Simulation summary

isolated slab of 7 cation layers cleaved from bulk α-Al<sub>2</sub>O<sub>3</sub> (corundum, R-3c) along the (0001) plane, indexed on a 4.8 × 4.8 × 13.0 Å cell, 2×2 cell, bare, doped with 1 Y for Al per 78 Å² cell, dopants in the outermost cation layer by r2SCAN on r2SCAN+rVV10 geometries (remark: not checked against measurements) -> solution energy (taking up bixbyite Y2O3 and giving off corundum) 0.607 eV per Y, change on doping in the vacuum-level step (face near the dopants minus far face) -1.36 eV
non-crystalline Si<sub>3</sub>N<sub>4</sub> with 4.3 surface NH<sub>2</sub> and 4.3 surface NH per square nanometer, reaction N-H* + Ru(tmm)(CO)3 → N-Ru(CO)3(tmm·H)* (Ru(tmm)(CO)3 = tricarbonyl(trimethylenemethane)ruthenium) at a full inhibitor layer of butyltrihydroxysilane (bound by Si(nBu)(OH)3 + NH2* → SiC4H11O3* + NH3; 3.4 per nm²), less one molecule per cell,, cell footprint 1.16 nm² by rev-vdW-DF2//r2SCAN+rVV10 (remark: not checked against measurements; its edge-sharing tetrahedra may be unusually reactive; one patch of a glass that a learned potential made; the reference layer relaxed to a lower form; the slab has a lower form) -> transition-state energy (relative to the separated reactants) 1.48 eV, activation barrier (from the adsorbed state) 2.11 eV, shift of the transition-state energy by the inhibitor (inhibited less uninhibited surface, each at its best site) 1.09 eV, reaction energy (from the separated reactants to the adsorbed products) 0.88 eV
GaP, N-vacancy pair (NP–VP), ground-state configuration in each charge state by r2SCAN meta-GGA (remark: not checked against measurements) -> lowest principal value of the elastic dipole (positive if it expands the crystal) (charge +1, Fermi level at the valence band top) -21.4 eV, middle principal value of the elastic dipole (positive if it expands the crystal) (charge +1, Fermi level at the valence band top) -14.6 eV, highest principal value of the elastic dipole (positive if it expands the crystal) (charge +1, Fermi level at the valence band top) -8.6 eV
gaseous GaHBr2, name: dibromohydridogallium by ωB97M-V//ωB97X-D3(BJ) -> Br 4p share of the orbital emptied by vertical ionization 99 %, root-mean-square radius of the orbital emptied by vertical ionization 2.3 Å
clean ruthenium (0001) surface, reaction BuSH → C4H9S* + H* (by C-H scission; BuSH = butanethiol), surface cell area 1.01 nm², p = 10 Pa by transition-state theory on optB88-vdW//r2SCAN+rVV10 (remark: r2SCAN+rVV10 missed its lab check on sticking probabilities; assumes that the H is carried off; with estimated vibrations) -> log10 of the net rate per site in s⁻¹, ignoring competing reactions (150 °C) 4.4, log10 of the net rate per site in s⁻¹, ignoring competing reactions (250 °C) 4.4, log10 of the net rate per site in s⁻¹, ignoring competing reactions (350 °C) 4.3, log10 of the net rate per site in s⁻¹, ignoring competing reactions (450 °C) 4.3
adsorbate-free Co(0001), surface Co atom (bonded to H and 9 Co, and to 2 B of the adsorbate; level with the adsorbate-free surface's top heavy atom) beside reacted B2H6 (split into B2H5 (on Co) and H (on Co)), surface concentration Γ = 1.19 nm⁻² by RPBE ΔSCF on r2SCAN+rVV10 geometries (remark: its lab check passed, but had no case like this; other products may be lower; about the mean of a spin-split line) -> core-level Co 2p3/2 binding-energy shift (relative to the substrate's own line) 0.09 eV
alpha-quartz GeO<sub>2</sub> (P3<sub>1</sub>21, No. 152), interstitial C diffusion, path: the lowest for long-range travel along one line, charge 0 by HSE06 hybrid DFT (remark: a rival form or path lies close; not checked against measurements) -> lowest principal value of the saddle's elastic dipole less the ground state's orientation average (positive if it expands the crystal) -14.6 eV, middle principal value of the saddle's elastic dipole less the ground state's orientation average (positive if it expands the crystal) 4.3 eV, highest principal value of the saddle's elastic dipole less the ground state's orientation average (positive if it expands the crystal) 5.6 eV
gas-phase reaction ZnI2 → Zn + I2 by PBE0-D3(BJ) (remark: not checked against measurements) -> reaction enthalpy at 298 K 274.3 kJ/mol, reaction entropy at 298 K and 1 bar 112 J/(mol K)
α-cristobalite SiO<sub>2</sub>(101) with 4.9 Q³ silanols/nm², surface O atom (bonded to Si, and to Si of the adsorbate; 0.3 Å below the adsorbate-free surface's top heavy atom) beside the adsorbed product of the step O-SiMe3* + H2O2 → O-SiMe2(OMe)* + H2O (earlier: SiMe3(NMe2) binds at O-H and loses NMe2 as HNMe2), surface concentration Γ = 0.61 nm⁻² by r2SCAN on r2SCAN+rVV10 geometries (remark: the product may have lower forms) -> Bader charge of O (ground state) -1.64 e, Bader charge of O (with the core hole, counting its charge) -0.92 e
amorphous Al2O3 with 7.2 OH per nm², band of the antisymmetric C-H stretch of CH3 bonded to Si (6 modes per cell) at the reacting site after the step O-H* + SiMe3(NMe2) → O-SiMe3* + HNMe2, 1.1 nm² cell by r2SCAN+rVV10 (remark: not checked against measurements; one small patch, and a learned potential made the glass; the product may have lower forms) -> infrared intensity (per cell, field normal to the surface) 27 km/mol
H-terminated Si(100)-(2×1) (one H per dimer atom) after addition of 1.7 HCl per nm², recoil ejection of SiH2 from the surface, single trajectory, recoil energy 6.457 eV, whole SiH<sub>2</sub> group kicked along the outward surface normal, 2 Si–Si bonds to the surface, group's Si atom 1.82 Å below the topmost atom, 1.18 nm² cell, 0 K by r2SCAN molecular dynamics -> magnetic moment within the SiH2's atomic spheres (at 206.84 fs) 0.00 μB, magnetic moment within the SiH2's atomic spheres (at 284.62 fs) 0.00 μB
InAs, Fe dopant on an In site (FeIn) by DD-RSH-CAM (remark: this method missed its lab check) -> highest stable charge 0.00 e, lowest stable charge -1 e
amorphous-phase InGaZnO<sub>4</sub>, O atom (bonded to 1 In, 1 Ga and 2 Zn; 2.53 Å from the defect) at interstitial H (charge -1; as H on metal; nearest metals Zn at 1.7 Å, In at 1.9 Å, Zn at 2.4 Å, In at 3.1 Å and Ga at 3.5 Å) by LAK on r2SCAN geometries (remark: such values missed their lab check; a learned potential made the glass; usually not the lowest form at this charge) -> quadrupole coupling C_Q of ¹⁷O 2.73 MHz
an isolated pair of neutral H and V atoms, lowest electronic state found, spin-unrestricted by scalar-relativistic r2SCAN -> expectation value of S² (0.05 Å apart) 12, expectation value of S² (0.07 Å apart) 12, expectation value of S² (0.1 Å apart) 12, expectation value of S² (0.125 Å apart) 12, expectation value of S² (0.15 Å apart) 12, expectation value of S² (0.2 Å apart) 6.00
1T-ZrSe<sub>2</sub> (monolayer, free-standing), defect: Sb adatom by dielectric-dependent range-separated hybrid r2SCAN (remark: depends on the cell's size; such values missed their lab check) -> transition level above valence band (0/-1) 1.42 eV, transition level below conduction band (0/-1) 0.40 eV, transition level relative to the vacuum level (0/-1) -5.08 eV
the reaction CH3C(CH)OH* → CH3C(C)OH* + H* on Rh(211) by RPBE//rev-vdW-DF2 -> activation barrier from the adsorbed reactant 0.58 eV
wet-etch step in which aqueous F⁻ with NH<sub>4</sub>⁺ cleaves the Si-Si bond of Si(SiH<sub>3</sub>)(OH)<sub>2</sub>-SiH<sub>3</sub> (cluster model of Si), 3 extra explicit H2O, [preassociated etchant] = 1 M, associative mechanism by ωB97M-V/SMD//B3LYP-D4 (remark: this method missed its lab check) -> Gibbs energy of the reactant complex relative to the separated reactants (25 °C) 13.9 kJ/mol, Gibbs energy of the first transition state relative to the separated reactants (Si-F forms, 25 °C) 36.0 kJ/mol, Gibbs energy of the first intermediate relative to the separated reactants (adduct, 25 °C) 25.7 kJ/mol, Gibbs energy of the second transition state relative to the separated reactants (Si-Si breaks, 25 °C) 40.4 kJ/mol, Gibbs energy of the second intermediate relative to the separated reactants (with the bond broken and a new group on the center, 25 °C) 26.9 kJ/mol, Gibbs energy of the third transition state relative to the separated reactants (H transfer, 25 °C) 31.2 kJ/mol
unsupported MgO(100) film (NaCl structure, Fm-3m, 8 cation layers), 2×2 cell, with 1 × (O replaced by 2 F) on each face per 35 Å² cell by r2SCAN+rVV10 (remark: not checked against measurements) -> mean bond length of F bound to 2 cations (at the surface) 2.02 Å, mean Bader charge of F bound to 2 cations (at the surface) -0.88 e, mean bond length of F bound to 5 cations (at the surface) 2.14 Å, mean Bader charge of F bound to 5 cations (at the surface) -0.92 e, mean bond length of O bound to 5 cations (at the surface) 2.09 Å, mean Bader charge of O bound to 5 cations (at the surface) -1.66 e
Rh<sub>3</sub>Y<sub>2</sub>Ge (R-3m, No. 166), relaxed using the r2SCAN functional by r2SCAN meta-GGA -> mean Fermi velocity 5.24 ×10⁵ m/s
V_O–2H complex near the interface of a-Al<sub>2</sub>O<sub>3</sub> on a-InGa<sub>3</sub>Zn<sub>2</sub>O<sub>8</sub>, distance from interface 1 into the amorphous InGa<sub>3</sub>Zn<sub>2</sub>O<sub>8</sub>: 0.3 Å by HSE06 hybrid DFT (remark: one site in one model; the glass itself may hold the carrier; the passivant doesn't stay bonded at the defect; a nearby site is lower; a lower state of another sort isn't counted; includes a wider rearrangement of the stack; an unsure charge correction; its depth differs with its charge; this method missed its lab check) -> transition level above valence band of amorphous InGa3Zn2O8 (+4/+2) 2.18 eV
H2S adsorbed on bare GaN(10-10), coverage 1.01 per nm², reacted: split into SH (on Ga) and H (on N), 1 S-H bond opened by r2SCAN+rVV10 -> shortest bond from adsorbate S to surface Ga 2.23 Å, shortest bond from adsorbate H to surface N 1.02 Å
Cu (Fm-3m, No. 225), phosphorus atoms randomly occupying copper lattice sites, 5.8 defects per 100 lattice sites by DFT (PBEsol) -> root-mean-square displacement of the atoms from their lattice sites 0.05 Å, largest principal strain against the perfect crystal at equal volume (in any cell, uncertain by up to 2 points) 0.3 %
Al(CH<sub>3</sub>)* on Al-terminated Al<sub>3</sub>Ta(110) by RPBE//rev-vdW-DF2 (remark: the same calculation in rev-vdW-DF2 missed its lab check) -> formation energy (against Al(s), CH4(g) and H2(g)) 0.87 eV
wet-etch step in which aqueous F⁻ breaks the Ge-Si bond of the SiGe cluster model GeH(GeH<sub>3</sub>)<sub>2</sub>-SiH<sub>3</sub>, 1 M etchant, +3 explicit H2O, direct reaction, no adduct formed by PBE0-D3(BJ)/SMD//B3LYP-D4 (remark: this method missed its lab check; ωB97M-V's barriers for Ge and SiGe are far above those from measured etch rates) -> Gibbs energy barrier at 25 °C (largest rise from the reactants or any minimum reached first) 181.1 kJ/mol, log10 of the Eyring rate per bond in s⁻¹ (25 °C, 1 mol/L of etchant) -18.9